Simulation summary

Compound	Symmetry	System	Functional	Remark	Surface energy σ [J m⁻²]
Au2Al	Pnma	(001) face, thickness t = 4.4 Å	LDA	doubtful: it includes the strain energy of another functional's geometry	1.57